First-principles data

Crystal  System  Method  Remark  Weakest principal silicon-29 hyperfine coupling [MHz]  Intermediate-magnitude principal value of the ²⁹Si hyperfine tensor [MHz]  Largest-magnitude principal component of A(²⁹Si) [MHz]
Si (silicon)  Oᵢ-S_Si complex, charge +1, spin 1/2, about C1 symmetry, nucleus: Si with 4 Si at 2.35 to 2.36 Å, 3.66 Å from the atom with the most spin  HSE06 hybrid DFT  the isotropic part lacks core polarization  -28.0  -29.9  -36.0